[DFT (r2SCAN)] Mg2As2S4BrCl in Cm: formation energy = -1.00 eV/atom
[DFT (PBEsol)] 2H-YCuO2 in #194: formation energy = -2.43 eV/atom
[PET-OMAD-S (machine-learned potential)] InGaAsSb in Cc: formation energy = -0.16 eV/atom
[DFT (r2SCAN)] SnGe4C in I-4m2: formation energy = 0.51 eV/atom
[r2SCAN+D3(BJ)-ATM] TaSi5C6 in #156: formation energy = -0.23 eV/atom
[DFT (PBEsol)] PbSi4C5 in I-4: formation energy = 0.12 eV/atom
[hybrid DFT (HSE06)] LaNi2P2 in #139: formation energy = -1.10 eV/atom
[rVV10] Hf3PtSe8 in #164: formation energy = -1.04 eV/atom
[DFT (r2SCAN)] Au3Cu2Sn in #155: formation energy = 0.05 eV/atom
[vdW-DF-cx] LaZrNO2 in #24: formation energy = -3.07 eV/atom
[vdW-DF3-opt1] Cu7Ge in Fm-3m: formation energy = 0.00 eV/atom
[hybrid DFT (HSE06)] TaNbCu3Al3 in #99: formation energy = -0.04 eV/atom
[MACE-MPA-0 (machine-learned potential)] Bi2SO6 in #68: formation energy = -1.53 eV/atom
[rev-vdW-DF2] Ca2PdAu in Amm2: formation energy = -0.76 eV/atom
[PET-MAD-S 1.6+D3(BJ) (machine-learned potential)] In2GaAl2N5 in #44: formation energy = -0.82 eV/atom
[DFT (LDA)] In7P4As3 in #160: formation energy = -0.21 eV/atom
[PET-OMat-S+D3(BJ) (machine-learned potential)] Bi2Cl2I3Br in #1: formation energy = -0.98 eV/atom
[DFT (r2SCAN)] K3AuSe2 in #167: formation energy = -1.13 eV/atom
[TPSS] RhPt2Mg3 in #123 (remark: doubtful: it includes the strain energy of another functional's geometry): formation energy = -0.68 eV/atom
[hybrid DFT (HSE06)] HfTe in #109 (remark: doubtful: it includes the strain energy of another functional's geometry): formation energy = -0.81 eV/atom
[vdW-DF3-opt2] HgZnSTe in #24: formation energy = -0.36 eV/atom
[DFT (LDA)] spinel CdIn2O4 in Fd-3m (remark: doubtful: it includes the strain energy of another functional's geometry): formation energy = -1.72 eV/atom
[DFT (LDA)] Ca2MgS3 in #164 (remark: doubtful: it includes the strain energy of another functional's geometry): formation energy = -2.07 eV/atom
[BEEF-vdW] Ti3TaAl4 in #5: formation energy = -0.30 eV/atom
[DFT (r2SCAN)] Y3ZnIn2Al3 in #189: formation energy = -0.53 eV/atom
[revTPSS] CuGePSe in #160 (remark: doubtful: it includes the strain energy of another functional's geometry): formation energy = -0.07 eV/atom
[DFT (LDA)] Zn2TiO4 in Imma (remark: doubtful: it includes the strain energy of another functional's geometry): formation energy = -2.39 eV/atom; vs lab value: Zn2TiO4 (spinel, Fd-3m): formation enthalpy -1652.1 kJ/mol, or -2.4461 eV/atom (298.15 K)
[hybrid DFT (HSE06)] ZnSe in #194 (remark: doubtful: it includes the strain energy of another functional's geometry): formation energy = -0.53 eV/atom; vs lab value: ZnSe (F-43m): formation enthalpy -159.1 kJ/mol (298 K)
[DFT (r2SCAN)] BaSrSn2S4 in P2/m: formation energy = -1.38 eV/atom
[DFT (LDA)] BaNiRhP2 in #119: formation energy = -0.92 eV/atom
[DFT (r2SCAN)] SrNbSbO6 in P312: formation energy = -2.61 eV/atom
[rMS-RPBEl] Zr2SSeTe2 in #156 (remark: doubtful: it includes the strain energy of another functional's geometry): formation energy = -1.16 eV/atom